DD-PBE0 run on single N-for-O substitution in an amorphous oxide with cation composition In:Ga:Zn = 2:2:1, O site originally coordinated by Ga (1.84 Å), Zn (2.02 Å) and In (2.09 Å), E_F at the CBM, referenced to ½N2 and ½O2 (remark: a learned potential made the glass; not checked against measurements, and a related check on crystals missed; a single hole may be bound too weakly; one site in one model) finished: formation energy in charge state 0 = 4.57 eV
optB88-vdW//rev-vdW-DF2 run on SiH2CH3 adsorbed on Si-terminated NiSi2(111) (remark: the same calculation in rev-vdW-DF2 missed its lab check) finished: energy of formation from CH4(g), SiH4(g) and H2(g) = -0.53 eV
r²SCAN+rVV10//rev-vdW-DF2 run on CH3C/β-Mo2N(001) (mixed Mo/N termination) (remark: the same calculation in rev-vdW-DF2 missed its lab check) finished: E_f (vs. CH4(g), H2(g)) = 1.09 eV
r²SCAN+rVV10//rev-vdW-DF2 run on atomic H adsorbed on Al/Ni-terminated NiAl(110) precovered with 0.6 Ni(Cp) per nm², cell cross-section 1.64 nm^2 (remark: the same calculation in rev-vdW-DF2 missed its lab check on clean surfaces) finished: formation energy w.r.t. H2 gas = -0.49 eV
r²SCAN+rVV10//rev-vdW-DF2 run on CCCC/Al3Sc(111) with mixed Al/Sc termination (remark: the same calculation in rev-vdW-DF2 missed its lab check) finished: E_f (vs. CH4(g), H2(g)) = 7.75 eV
DFT-HSE06 run on oxygen vacancy in amorphous In–Ga–Zn–O (In:Ga:Zn = 3:1:2), mean over 3 sites with 2 In + 1 Ga + 1 Zn around the O site, Fermi level at the conduction band minimum, against ½O2 (remark: a learned potential made the glass; not checked against measurements; some of its traps are shallow in r2SCAN, and may ionise in a larger cell) finished: formation energy in charge state 0 = 3.18 eV
rev-vdW-DF2 run on SiCl3/Co(0001) (remark: this method missed its lab check) finished: energy of formation from HCl(g), SiH4(g) and H2(g) = -3.83 eV
HISS run on single oxygen vacancy near the interface between (100)-oriented orthorhombic Hf0.5Zr0.5O2 and the amorphous SiO2 beneath it, 1.8 Å into the orthorhombic Hf0.5Zr0.5O2 from interface 2, at a site bonded to 1 Hf + 2 Zr, Fermi level at the VBM of orthorhombic Hf0.5Zr0.5O2, against O2 molecules (remark: one site in one model; not converged with the cell's size; not checked against measurements) finished: defect formation energy in charge state +2 = -2.31 eV
DD-PBE0 run on Cl_i in a-In-Ga-Zn-O (In:Ga:Zn = 1:1:4), at a site where it rests at charge -1 as a chloride ion, with Cl bonded to Zn at 2.42 Å, In at 2.60 Å, Zn at 2.71 Å, Fermi level at the conduction band minimum, against ½Cl2 (remark: a learned potential made the glass; not checked against measurements; one site in one model) finished: formation energy in charge state -1 = -1.80 eV
RPBE//rev-vdW-DF2 run on CF3C(O)2CHCO adsorbed on Cu(111) (remark: the same calculation in rev-vdW-DF2 missed its lab check) finished: formation energy with H2O(g), CH4(g), HF(g) and H2(g) as reference species = 10.73 eV
DFT-HSE06 run on oxygen vacancy (V_O) in amorphous indium gallium oxide with In:Ga = 3:1, O coordination 2 In + 2 Ga, mean of 4 sites, Fermi level at E_C, versus ½O2 (remark: a learned potential made the glass; not checked against measurements) finished: formation energy in charge state +2 = 2.47 eV
rev-vdW-DF2 run on SiClI on the Si-terminated PtSi(011) surface (axes b < a < c) (remark: this method missed its lab check) finished: formation energy with HCl(g), SiH4(g), HI(g) and H2(g) as reference species = -2.35 eV
RPBE//rev-vdW-DF2 run on NH adsorbed on Ir(111) (remark: the same calculation in rev-vdW-DF2 missed its lab check) finished: E_f (vs. NH3(g), H2(g)) = 0.30 eV
optB88-vdW//rev-vdW-DF2 run on SiHCl on the Ni/Si-terminated NiSi(010) surface (b < a < c setting) (remark: the same calculation in rev-vdW-DF2 missed its lab check) finished: energy of formation from SiH4(g), HCl(g) and H2(g) = -1.93 eV
HISS run on near-interface H interstitial at Al2O3 on Al0.25Ga0.75N(0001), 5.0 Å into the amorphous Al2O3 from interface 1, the Ga face, (0001), of Al0.25Ga0.75N against Al2O3, bonded to 1 O at charge +1, bonded to 2 Al at charge -1, Fermi level at the VBM of Al0.25Ga0.75N, against H2 molecules (remark: one site in one model; its depth differs with its charge; not checked against measurements) finished: defect formation energy in charge state -1 = 4.11 eV
optB88-vdW//rev-vdW-DF2 run on Ta(N(CH3)2)(NH2) adsorbed on N-terminated ε-TaN(10-11) (remark: the same calculation in rev-vdW-DF2 missed its lab check) finished: reaction energy to form it from solid tantalum and gaseous CH4, NH3 and H2 = -0.90 eV
HSE06 (relaxed in HSE06) run on single H2O inserted into amorphous In-Ga-Zn oxide (1:3:6 cation ratio) as an intact molecule or an OH pair, at a site beside a void where it rests at charge 0 as two hydroxyls, with O bonded to Zn at 1.96 Å, Zn at 2.01 Å, Zn at 2.08 Å, and O bonded to Zn at 1.96 Å, Zn at 1.97 Å, Fermi level at the conduction band minimum, against water vapour (remark: a learned potential made the glass; not checked against measurements, and a related check on crystals missed; without dispersion; one site in one model) finished: formation energy in charge state 0 = -1.25 eV
rev-vdW-DF2 run on CHCHC adsorption on Ni-terminated δ-Ni2Si(100), axes ordered b < a < c (remark: this method missed its lab check) finished: E_f (vs. CH4(g), H2(g)) = 3.65 eV
rev-vdW-DF2 run on NH2 adsorbed on Ru(0001) precovered with 0.6 cymene per nm², 1.59 nm² cell, cymene: p-cymene (remark: this method missed its lab check on clean surfaces) finished: E_f (vs. NH3(g), H2(g)) = -0.68 eV
DFT-HSE06 run on oxygen vacancy in amorphous In–Ga–Zn–O (In:Ga:Zn = 1:1:2), mean over 7 sites with 1 In + 1 Ga + 2 Zn around the O site, Fermi level at the conduction band minimum, against ½O2 (remark: a learned potential made the glass; not checked against measurements; some of its traps are shallow in r2SCAN, and may ionise in a larger cell) finished: formation energy in charge state 0 = 3.56 eV
r²SCAN+rVV10//rev-vdW-DF2 run on HfCpNCl2 adsorbed on Hf/N-terminated HfN(100) (remark: the same calculation in rev-vdW-DF2 missed its lab check; the program warned about an electronic state) finished: formation energy (reference states: Hf(s), CH4(g), HCl(g), NH3(g), H2(g)) = -1.40 eV
r²SCAN+rVV10//rev-vdW-DF2 run on Ti(CH3CH(CH3)O)3(CH3C(CH3)O) adsorbed on Al-terminated γ-TiAl(110) (remark: the same calculation in rev-vdW-DF2 missed its lab check; the slab's lower magnetic state isn't used) finished: reaction energy to form it from solid titanium and gaseous CH4, H2O and H2 = 2.40 eV
DD-PBE0 run on O interstitial in amorphous In-Zn-O (In:Zn = 5:1), site that forms a peroxide in charge state 0, with O–In bond lengths of 2.16 and 2.24 Å for one O and 2.16 and 2.28 Å for the other, E_F at the CBM, referenced to ½O2 (remark: a learned potential made the glass; not checked against measurements, and a related check on crystals missed; one site in one model) finished: formation energy in charge state 0 = 0.59 eV
DFT-r2SCAN run on chlorine incorporated in place of oxygen in an amorphous In-Ga-O network (In-to-Ga ratio of 1 to 2), O site with Ga–O = 1.82 Å and In–O = 2.10, 2.21 Å before defect formation, E_F = E_CBM, chemical potentials from ½Cl2 and ½O2 (remark: a learned potential made the glass; not checked against measurements; one site in one model; includes a lasting rearrangement of the glass) finished: formation energy in charge state -1 = 2.64 eV